Simulation summary

crystal & symmetry & case & functional & remark & result \\
\hline
Fd-3m diamond doped to a level of 1.4×10²¹/cm³ by replacing 0.781% of its C with Ga & - & periodic array of neutral dopants, at the undoped r2SCAN lattice, no spin-orbit coupling & HSE06 on r2SCAN geometries & not checked against measurements; its carriers are neither clearly free nor bound & host-core-aligned shift of the conduction band minimum (CBM) with doping 0.041 eV; retained spectral weight at the conduction band minimum (CBM) 97 %; Ga contribution to the conduction band minimum 1.7 % \\
substitutional Mo at the Si site 3.4 Å below the Si/Ti-terminated TiSi(210) surface & - & axes b < c < a & RPBE on rescaled rev-vdW-DF2 geometries & the same calculation in rev-vdW-DF2 missed its lab check on pure metals & E_sub (Mo replacing Si, solid Mo and Si as references) 2.66 eV; E_segr from a like site at 5.0 Å depth to this site (negative if exothermic) -0.06 eV \\
α-cristobalite SiO2(101) with 4.9 Q³ silanols/nm² & - & O atom (in C3H9O2Si; bonded to C and Si; accepting an H bond from O; one of 2 alike) of the adsorbed product of the step O-H* + SiMe(OMe)3 → O-SiMe(OMe)2* + MeOH, coverage 0.61 per nm² & r2SCAN ΔSCF on r2SCAN+rVV10 geometries & not checked against measurements; the product may have lower forms & core-level O 1s binding-energy shift (relative to O bonded to C and Si in gaseous SiMe(OMe)3) 0.59 eV; initial-state part of the O 1s shift (relative to O bonded to C and Si in gaseous SiMe(OMe)3) 1.37 eV; final-state (screening) part of the O 1s shift (relative to O bonded to C and Si in gaseous SiMe(OMe)3) -0.78 eV \\
gaseous CrOF4 & - & name: tetrafluorooxochromium & G0W0@ωB97X-D3(BJ)//ωB97X-D3(BJ) & not checked against measurements & binding energy of occupied level 1 counted down from the HOMO, degenerate levels counted once 14.4 eV; binding energy of occupied level 2 counted down from the HOMO, degenerate levels counted once 14.8 eV; binding energy of occupied level 3 counted down from the HOMO, degenerate levels counted once 15.3 eV; binding energy of occupied level 4 counted down from the HOMO, degenerate levels counted once 16.4 eV; binding energy of occupied level 5 counted down from the HOMO, degenerate levels counted once 17.0 eV; binding energy of occupied level 6 counted down from the HOMO, degenerate levels counted once 17.9 eV \\
zinc-blende GaAs & F-43m & O on As's site next to Si on Ga's site, charge +1, spin 1/2, about C1 symmetry, nucleus: Ga with 4 As at 2.45 to 2.47 Å, 4.09 Å from the atom with the most spin & PBEsol on HSE06 geometries & this charge is never the stable one & Voronoi atomic spin population ρ 0.020 electrons \\
MoO2Cl2 adsorbed on GaN(0001) with 3/4 of the surface Ga atoms capped by H & - & coverage 0.95 per nm², intact & r2SCAN+rVV10 & the slab has an unscreened polarization field; at best metastable, as a reacted form is lower in r2SCAN+rVV10; a bond of the surface opens & net charge of the adsorbed species by Bader partitioning -0.20 e; ΔE_vac on adsorption -0.65 eV \\
zincite (ZnO) & - & Ag_Zn–Na_Zn, charge -1, spin 1/2, about Cs symmetry, nucleus: O with 2 Zn at 1.92 Å, 1 Ag at 2.02 Å and 1 Na at 2.25 Å, 2.02 Å from the atom with the most spin & HSE06 & sensitive to the k-mesh & local p-channel spin population (PAW-sphere projection) 0.241 electrons \\
Si-I & - & Ge_Si–Te_Si, net spin 0 μB at charge +2 and 1 μB at charge +1 & DD-r2SCAN & such values missed their lab check & vertical photoluminescence energy for electron capture at charge +2 0.43 eV; vertical defect-to-conduction-band transition energy, initial charge +1 0.49 eV; vertical emission energy for radiative hole capture at charge state +1 0.66 eV; vertical photoionisation energy for hole release from charge state +2 0.72 eV \\
the reaction SiH2I2* → SiH2I* + I* on Si/Ti-terminated Ti5Si3(0001) & - & - & optB88-vdW//rev-vdW-DF2 & not checked against measurements; the program warned about an electronic state; an adsorbate has partly split & energy change of the surface reaction, each species adsorbed on its own -1.68 eV \\
amorphous oxide with a metal composition of In:Ga:Zn = 1:2:1 & - & O atom (bonded to 2 Ga and 1 Zn at 1.83 to 1.97 Å), defect-free, quenched sample 5 & r2SCAN with semicore states & such values missed their lab check; a learned potential made the glass & ¹⁷O quadrupole coupling C_Q (eQV_zz/h) 5.42 MHz \\
alpha-Al2O3 & R-3c & C on Al's site next to Hf on Al's site, charge +1, spin 1/2, about C3 symmetry, nucleus: Al with 6 O at 1.77 to 2.21 Å, 3.0 Å from the atom with the most spin, mean of 3 alike & r2SCAN on HSE06 geometries & this charge is never the stable one; the sign means little, as η is near 1 & ²⁷Al quadrupolar coupling constant -6.89 MHz \\
single W atom adsorbed at the B step edge (triangular microfacet) of Al(111) & - & - & r2SCAN+rVV10 & this method missed its lab check on metal adatoms; one such structure, met by chance & atomic adsorption energy with respect to the isolated atom, once incorporated into or reconstructing the surface -7.987 eV \\
bare (111)-oriented nickel surface & - & ordered monolayer of the thiol C12H26S (R-SH → RS* + ½ H2, R = dodecyl), 5.5 molecules per nm², 2 per cell & optB88-vdW on rev-vdW-DF2 geometries & not checked against measurements; noisy by about 0.05 eV & work function of the unfunctionalized surface 5.39 eV \\
monoclinic ZrO2 & P21/c & Ta on Zr's site next to interstitial H, charge -1, spin 1/2, about C1 symmetry, nucleus: H with 1 Ta at 1.81 Å and 1 Zr at 2.18 Å, part of the defect, 1.81 Å from the atom with the most spin & HSE06 & - & isotropic hyperfine constant a of the ¹H nucleus -22.8 MHz; T(¹H) (A∥ = A_iso + 2T) 7.11 MHz; Voronoi atomic spin population ρ 0.004 electrons; s-projected spin magnetization within the atom's PAW sphere -0.006 electrons \\
S segregated to the coincidence interface between Ru(0001) and TiN(001) & - & most stable site, one solute atom per 1.01 nm², matched at 16:11 surface cells, rotated by 4.3°, TiN strained by 3.1% and -0.2% & r2SCAN & an idealized interface, with no sites tried inside the TiN & shortest S–Ru interatomic distance involving the solute 2.34 Å; shortest S–Ti interatomic distance involving the solute 2.62 Å; atoms-in-molecules (AIM) charge of the S solute atom -0.76 e; site volume of the S solute from Voronoi tessellation 13.5 Å^3 \\
Al2O3/GaN(0001) & - & O atom (bonded to 3 Al at 1.82 to 1.88 Å; 4.3 Å from the defect's centre; 4.4 Å into the amorphous Al2O3 from the interface at the N face (000-1) of GaN) at interstitial H (charge +1; 2.6 Å into the amorphous Al2O3 from the interface at the Ga face (0001) of GaN) in a stack & r2SCAN ΔSCF on HSE06 geometries & atoms' shifts narrowly missed their lab check; one small model of the interface; the glass has partly ordered & O 1s core-level shift relative to the same atom in the defect-free structure 0.30 eV \\
the reaction Al(CH2CHCH2)(CH3)* → Al(CH3)* + CH2CHCH2* on Al-terminated Ni2Al3(10-11) & - & - & harmonic transition-state theory on RPBE//rev-vdW-DF2 & - & log10(k_f/s⁻¹) at 200 °C 10.1; log10(k_f/s⁻¹) at 300 °C 10.6; log10(k_f/s⁻¹) at 400 °C 11.0; log10 of the site-normalized backward rate constant in s⁻¹ at unit coverages, 300 °C 3.3 \\
NbAs & No. 109 & free-standing (112) slab, 1.81 nm thick,, 16 atomic layers, unlike faces with the top one Nb-terminated, 300 K, current along [1-10] & r2SCAN & not checked against measurements; magnetic here, unlike the bulk, perhaps spuriously; functionals differ widely on its moments; another spin state competes; the density wasn't fully converged & ballistic conductance divided by width (G_b/W) 2.43 G₀/nm; ballistic electrical conductance divided by cross-section area 0.104 ×10¹⁵ S/m²; ratio of ballistic conductance per cross-sectional area to that of the bulk 1.85; CRTA conductivity divided by the bulk value at identical τ 0.501; percentage of ballistic conductance carried by majority-spin electrons 60 % \\
(10-14) MgCl2 surface & - & top Mg atom (originally bonded to 5 Cl) carrying 2 PF3, 1.56 nm² cell & r2SCAN+rVV10 & a state may be metastable & Bader charge of the Mg atom 1.73 e; total ligand charge from Bader analysis -0.08 e; outward movement of the Mg atom 1.28 Å; shortest Mg–surface bond length 2.49 Å; CN of Mg to the surface (remaining bonds, excluding ligands) 4 \\
hydroxylated hexagonal La2O3(0001), with 10.0 OH per nm² & - & C atom (in C4H12HfN2; bonded to 3 H and N; one of 4 alike) of the adsorbed product of the step O-H* + O-Hf(NMe2)3* → (O)2Hf(NMe2)2* + HNMe2 (earlier: Hf(NMe2)4 binds at O-H and loses NMe2 as HNMe2), coverage 0.83 per nm² & PBEsol ΔSCF on r2SCAN+rVV10 geometries & not checked against measurements; one of several forms of this termination; the surface is metastable, as it has a lower form; the product may have lower forms; a little less sure, as it converged slowly & core-level C 1s binding-energy shift relative to C bonded to 3 H and N in gaseous Hf(NMe2)4, a mean over 8 such atoms -1.64 eV \\
a bilayer of GaSe-type Ga2SSe (S-Ga-Ga-Se from the bottom) on PtSe2 sliding from AbC AbbA to AbC BccB stacking & - & sites lettered from the bottom, anions in capitals, strained to a common lattice & optB86b-vdW & not checked against measurements & lattice constant a 3.696 Å; change in the electrostatic potential step (top vacuum minus bottom vacuum) -78.5 mV; out-of-plane 2D switchable polarisation (magnitude of ΔP_z/2) 0.348 pC/m \\
SiCl3CH2CHCH2 adsorbed on the (010) surface of NiSi with mixed Ni/Si termination (lattice parameters b < a < c) & - & - & rev-vdW-DF2 & this method missed its lab check & adsorption energy (negative values indicate binding) -2.09 eV; formation energy relative to CH4(g), SiH4(g), HCl(g) and H2(g) -1.66 eV \\
zinc-blende SiGe & F-43m & Hg on Si's site, an ordered alloy, charge 0, spin 1, about C3v symmetry, nucleus: Hg with 4 Ge at 2.49 to 2.59 Å, part of the defect, 2.59 Å from the atom with the most spin & HSE06 & the ground state is unsure; the isotropic part lacks core polarization & isotropic ¹⁹⁹Hg hyperfine coupling a -441 MHz; anisotropic ¹⁹⁹Hg hyperfine constant b (A∥ = a + 2b) -69.7 MHz \\
Si-O bond breaking by HF2⁻(aq) in SiO2 modeled as a Si(OH)2F-OSiH3 cluster & - & 2 further explicit waters, etchant at 1 mol/L, associative path & PBE0-D3(BJ)/SMD//B3LYP-D4 & this method missed its lab check; rough, as its top isn't a saddle & activation free energy at 25 °C (largest rise from the reactants or any earlier minimum) 33.7 kJ mol⁻¹; per-bond log10 TST rate (rate in s⁻¹) for 1 M etchant at T = 25 °C 6.9 \\